Calculated properties

Task: estimate the optB88-vdW result for C3H9ClSi [#11] (at p = 8 GPa).
Answer: calculated bandgap 6.1 eV

Q: What does WC give for BaSrTi2O6 [#99]?
A: The calculated bandgap is 1.8 eV.
Measurements on Ba0.5Sr0.5TiO3 (alloy, Pm-3m) find an optical gap of 3.2 eV (film, spin-coated at 8000 rpm on Si, annealed at 850 C, Tauc plot from reflectance).

Q: What does HSE06 give for TiNb5Ir2 [#115]?
A: The calculated bandgap is 0.0 eV.

Q: What does DD-r2SCANH give for C12H4N4S3 [Pna21] (at 1.5 GPa)?
A: The calculated bandgap is 2.3 eV.